First-principles data

At the rVV10 level, VSb2Se4 (P-1) shows a DOS within ~0.4 eV of E_F of 0.473 states/eV per atom, an electron spin polarization in an energy window around E_F of 66.04 % and a largest single-site spin moment (m_max) of 2.491 μB.

At the WC level, CaAlF6 (Fm-3m) (remark: doubtful: it includes the strain energy of another functional's geometry) shows a formation energy per atom of -3.1 eV atom⁻¹.

According to PBEsol, the (001) surface of TaNb4Se2S2 (C2/m) (d_slab = 13.9 Å) has a γ_surf of 0.9 J/m^2.

According to LDA, the (110) surface of InGaNAs (Pmc2_1) (d_slab = 13.2 Å) has a CBM depth below vacuum of 4.9 eV.